Simulation summary

r2SCAN+U+rVV10 gives CrWF7 (P-1) a volume per atom of 13.1 Å³ per atom.
r2SCAN meta-GGA gives a Sr3Sc2O6(10-11) slab (R-3c) (remark: may be polar) a surface energy of 1.32 J m-2.
r2SCAN meta-GGA gives NbFe2Rh3 (P4/mmm) a formation energy of -0.35 eV per atom.
r2SCAN meta-GGA gives Au2ScRuO6 (P2/m) a magnetic moment per atom of 0.00 Bohr magnetons per atom.
r2SCAN meta-GGA gives Ba3Mn3Hg2As3 (P4/nmm) a magnetic moment per atom of 0.00 Bohr magnetons per atom.
DFT (PBEsol) gives a Nb2Mn3Be(11-26) slab (R-3m) (non-spin-polarized) a work function of 4.36 eV.
r2SCAN meta-GGA gives GaZr3N5 (P2/m) a volume per atom of 13.5 Å³ per atom.
r2SCAN+rVV10 predicts that Ga2Sn3O9 (R-3c) (no spin) has a density of 6.90 g/cc and an E_coh of 4.97 eV per atom.